Computed values

Within DFT-r2SCAN, BaAg2F6 in C2/c is found to have a volume of 18.4 Å³/atom.